{"compound": "cubic cobalt disilicide", "space_group": "Fm-3m", "system": "fluorite phase, relaxed tensile test along [111], constant confining pressure of 8 GPa, σ and ε referenced to the hydrostatically compressed crystal", "method": "r2SCAN", "remark": "not checked against measurements; the structure may change to another form before the highest stress; in r2SCAN an instability sets in before the peak", "ideal tensile strength (first peak of the true stress) [GPa]": 43.5, "engineering tensile strain at the peak stress [%]": 32.5}
{"compound": "trigonal silicon(IV) oxide", "space_group": "P3_121", "system": "trigonal α-quartz lattice, stretched along [10-10], other strains unconstrained", "method": "PBEsol", "remark": "the same calculation in r2SCAN missed its lab check; another distortion may set in much earlier; the crystal gives way abruptly", "ideal tensile strength (first peak of the true stress) [GPa]": 64.3}
{"compound": "aluminium nitride", "space_group": "P6_3mc", "system": "ordered alloy formed by replacing 1 out of every 4 Al atoms with Sc, B4 parent lattice, cell formula Al3ScN4, cell symmetry P3m1, total charge 0, complete (0001) planes of Sc, [0001] tensile test under uniaxial stress conditions", "method": "HSE06 on r²SCAN geometries", "remark": "not checked against measurements; earlier instabilities weren't tested", "ideal tensile strength (estimated at r2SCAN's peak strain) [GPa]": 35.6}
{"compound": "gallium mononitride", "space_group": "P6_3mc", "system": "ordered alloy formed by replacing 1 out of every 2 Ga atoms with Al, B4 parent lattice, cell formula GaAlN2, cell symmetry P3m1, total charge 0, complete (0001) planes of Al, [0001] tensile test under uniaxial stress conditions", "method": "PBEsol", "remark": "not checked against measurements; earlier instabilities weren't tested", "ideal tensile strength (first peak of the true stress) [GPa]": 37.1, "engineering tensile strain at the peak stress [%]": 15, "change in the ideal tensile strength from the pure host's [%]": 10.4}
{"compound": "interstitial O at the Σ5 (210)[001] symmetric tilt grain boundary in fcc Cu", "system": "boundary decorated with one O atom per 0.14 nm², elongated along its normal at 0 K with the cross-section held fixed, bicrystal cell of 30 sites, smallest width 3.6 Å, interboundary distance 12 Å", "method": "r2SCAN", "remark": "not checked against measurements; a rearranged structure's, as it gave way in part first, so it may depend much on the loading steps; usually a few % past an instability", "ideal tensile strength (the highest normal stress) [GPa]": 12.0}
{"compound": "cubic germanium", "space_group": "Fd-3m", "system": "tensile loading in the [211] direction, uniaxial stress state", "method": "HSE06 on r²SCAN geometries", "remark": "the same calculation in r2SCAN missed its lab check", "ideal tensile strength (estimated at r2SCAN's peak strain) [GPa]": 15.3}
{"compound": "tetragonal tantalum trialuminide", "space_group": "I4/mmm", "system": "D022 structure, in tension along [001], other stresses relaxed", "method": "RPBE", "remark": "the same calculation in r2SCAN missed its lab check; in r2SCAN an instability sets in before the peak", "ideal tensile strength (first peak of the true stress) [GPa]": 28.2}
{"compound": "cubic wolfram", "space_group": "Im-3m", "system": "[100] tensile test under a steady hydrostatic tensile preload of 2 GPa, otherwise free to deform, stress and strain zeroed after preloading", "method": "r2SCAN", "remark": "not checked against measurements", "ideal tensile strength (first peak of the true stress) [GPa]": 32.0, "engineering tensile strain at the peak stress [%]": 15}
{"compound": "GaAs", "space_group": "F-43m", "system": "ordered alloy with Cd on 1 of 8 Ga sites, neutral Ga7CdAs8 cell of symmetry F-43m, in tension along [111], other stresses relaxed", "method": "r2SCAN", "remark": "not checked against measurements; earlier instabilities weren't tested", "ideal tensile strength (first peak of the true stress) [GPa]": 11.7, "engineering tensile strain at the peak stress [%]": 15, "change in the ideal tensile strength from the pure host's [%]": -10.9}
{"compound": "Rh", "space_group": "Fm-3m", "system": "under a constant hydrostatic pressure of 8 GPa, in tension along [100], other stresses relaxed, stress and strain counted from the hydrostatic state", "method": "RPBE", "remark": "not checked against measurements; in r2SCAN an instability sets in before the peak", "ideal tensile strength (first peak of the true stress) [GPa]": 38.6, "engineering tensile strain at the peak stress [%]": 32.5}
{"compound": "TaN", "space_group": "Fm-3m", "system": "in tension along [100], other stresses relaxed", "method": "r2SCAN", "remark": "this method missed its lab check; in r2SCAN the structure is unstable, or nearly so, even before it's strained; earlier instabilities weren't tested", "ideal tensile strength (first peak of the true stress) [GPa]": 28.1, "ratio of the ideal strength to the Young's modulus": 0.039}
{"compound": "cubic molybdenum", "space_group": "Im-3m", "system": "tensile loading in the [100] direction, uniaxial stress state", "method": "PBEsol", "remark": "the same calculation in r2SCAN missed its lab check", "ideal tensile strength (first peak of the true stress) [GPa]": 30.0}